DFT results

SiCO glass without hydrogen (carbon content 9 at.%, represented by Si42C10O64), reaction Si-O + H2S → Si-SH + H-O of one molecule with one Si-O bond, at one 1.67 Å bond picked for a low transition state and for a low product, with the attacked Si bonded to 4 O, and the leaving O to 2 Si at an angle of 133° to the bond, in the product / r2SCAN+rVV10 (remark: the glass is a bond-switching model) / q_Bader(attacked Si): 3.12 e / atoms-in-molecules (AIM) net charge of the leaving oxygen: -1.46 e / Bader charge of the molecule-derived S: -0.62 e / atoms-in-molecules (AIM) net charge of the transferred hydrogen: 0.67 e
hydrogenated amorphous silicon carbide (SiC:H) with 42% H (modelled as Si40C44H60), reaction Si-C + CH3OH → Si-OCH3 + H-C of one molecule with one Si-C bond, at one 1.89 Å bond picked as typical, with the attacked Si bonded to 4 C, and the leaving C to 2 H and 2 Si at angles of 105°, 107° and 115° to the bond, in the product / r2SCAN+rVV10 (remark: the glass is a bond-switching model; other bonds change too) / q_Bader(attacked Si): 2.81 e / atoms-in-molecules (AIM) net charge of the leaving carbon: -0.53 e / Bader charge of the molecule-derived O: -1.44 e / atoms-in-molecules (AIM) net charge of the transferred hydrogen: -0.04 e